DFT results

We ran DFT (r2SCAN) on an N vacancy with added OH near the interface of Si3N4 on the polar faces of GaN (1.2 Å into the amorphous Si3N4 from interface 1, the Ga face, (0001), of GaN against Si3N4) (remark: one site in one model; the passivant doesn't stay bonded at the defect; not checked against measurements) and found that its passivation reaction energy (negative = exothermic) with O₂ and H₂ molecules as reservoirs, EF at mid-gap of GaN is -6.01 eV and its reaction energy of passivation by H₂O with 1/2 H₂ released (negative if exothermic), EF at mid-gap of GaN is -3.53 eV. When a Ga dangling bond (backed by two As and one O) with added OH near the interface of Al2O3 on cation-terminated In0.5Ga0.5As(001) (0.3 Å into the In0.5Ga0.5As from interface 2, the lower cation-terminated (001) face of In0.5Ga0.5As against Al2O3) is calculated with HISS (remark: one site in one model; the site was built around H, so may be tight; a lower structure may be missing; the passivant also bonds to other atoms; not checked against measurements), the passivation reaction energy (negative = exothermic) with O₂ and H₂ molecules as reservoirs, EF at mid-gap of In₀.₅Ga₀.₅As is -3.31 eV and the reaction energy of passivation by H₂O with 1/2 H₂ released (negative if exothermic), EF at mid-gap of In₀.₅Ga₀.₅As is -0.55 eV. When an N dangling bond (backed by three Ga) with added OH near the interface of Al2O3 on GaN(0001) (1.3 Å into the GaN from interface 2, the N face, (000-1), of GaN against Al2O3) is calculated with HISS (remark: one site in one model; the site was built around H, so may be tight; a lower structure may be missing; its depth differs with its charge; not checked against measurements), the passivation reaction energy (negative = exothermic) with O₂ and H₂ molecules as reservoirs, EF at mid-gap of GaN is -1.61 eV and the reaction energy of passivation by H₂O with 1/2 H₂ released (negative if exothermic), EF at mid-gap of GaN is 1.15 eV.